Calculated properties

Compound & Functional & Remark & Adsorption Gibbs free energy ΔG$_{ads}$(T, p) at T = 200 °C and p = 10 Pa, harmonic approximation [eV] & Adsorption Gibbs free energy ΔG$_{ads}$(T, p) at T = 300 °C and p = 10 Pa, harmonic approximation [eV] & Adsorption Gibbs free energy ΔG$_{ads}$(T, p) at T = 400 °C and p = 10 Pa, harmonic approximation [eV] \\
\hline
Br* on Mo(110) & optB88-vdW//rev-vdW-DF2 & the same calculation in rev-vdW-DF2 missed its lab check on binding energies & -3.00 & -2.79 & -2.59 \\
MoH2Cp2 adsorbed on Si-terminated hexagonal MoSi2(10-11) & optB88-vdW//rev-vdW-DF2 & the same calculation in rev-vdW-DF2 missed its lab check on binding energies & -0.03 & 0.24 & 0.50 \\